We ran r2SCAN+rVV10 on Hf₀.₈₄Zr₀.₁₆O₂ glass (remark: a learned potential made the glass) and found that its mean Born charge (Hf) is 5.04 e, its mean Born charge (O) is -2.52 e and its mean Born charge (Zr) is 5.04 e.
We ran r2SCAN+rVV10 on SiCaBOxNy glass (Si:Ca:B = 62:26:12, O:N = 59:41) (remark: a learned potential made the glass) and found that its mean bond length is 1.934 Å and its formation energy is -2.236 eV/atom.